| compound | system | theory | remark | quadrupole coupling C_Q of ⁶⁷Zn [MHz] | field-gradient asymmetry η |
|---|---|---|---|---|---|
| amorphous InGaZnO4 | Zn atom (bonded to 5 O; 3.64 Å from the defect) at interstitial H (charge -1; as a hydroxyl; nearest metals Zn at 2.4 Å, Zn at 2.5 Å, Ga at 2.5 Å, Ga at 2.5 Å and In at 2.8 Å) | r2SCAN meta-GGA | such values missed their lab check; a learned potential made the glass; metals trap two of the electrons, and in HSE06 such forms are almost never as stable as charge +1 | 31.2 | 0.66 |